Calculated properties

1. SrMg2SnSi (strontium magnesium tin silicide) in I4mm, (100) surface, 6.9 Å film: LDA work function φ 3.37 eV
2. BaNi2Si in R-3m, (10-10) surface, 11.6 Å film: r2SCAN+rVV10 work function φ 3.16 eV
3. HfNi3Ge2 (hafnium nickel germanide) in P63/mmc, (10-10) surface, 7.0 Å film: r²SCAN work function φ 4.67 eV
4. RuRh2Ga3 intermetallic in P4/mmm, (110) surface, 8.5 Å film: HISS (remark: doubtful) work function φ 4.79 eV
5. Y7Pd2S2 (yttrium palladium sulfide) in Imm2, (010) surface, 7.4 Å film: r²SCAN work function φ 3.52 eV
6. ScMnGe (scandium manganese germanide) in P4/nmm, (100) surface, 9.5 Å film: BEEF-vdW work function φ 4.11 eV
7. La2Al2Se, (11-20) film, about 9 Å thick (on the ordered crystal's own axes): GGA-PBEsol work function φ 3.50 eV
8. Ca2Pd2Au3 intermetallic in C2/m, (110) surface, 12.0 Å film: r²SCAN work function φ 3.23 eV
9. La3Pt4Ge2 in C2/m, (001) surface, 16.5 Å film: GGA-PBEsol work function φ 3.62 eV
10. Ti3Ni intermetallic in Cmcm, (001) surface, 8.2 Å film: GGA-PBEsol work function φ 4.04 eV
11. NbWMo4 in Cmm2, (100) surface, 4.7 Å film: HISS work function φ 3.86 eV
12. BaRu2O8 in C2/m, (110) surface, 14.1 Å film: r²SCAN work function φ 5.95 eV
13. niobium hemicarbide (11-20) in P-3m1, 6.2 Å film: optB88-vdW work function φ 3.18 eV
14. TaIr2Ga intermetallic in I4/mmm, (100) surface, 8.0 Å film: r²SCAN work function φ 4.97 eV
15. Ta4Mo in R-3m, (10-11) surface, 11.5 Å film: LDA work function φ 3.91 eV
16. Sc8Ta intermetallic in I4/mmm, (001) surface, 6.7 Å film: SOGGA work function φ 3.21 eV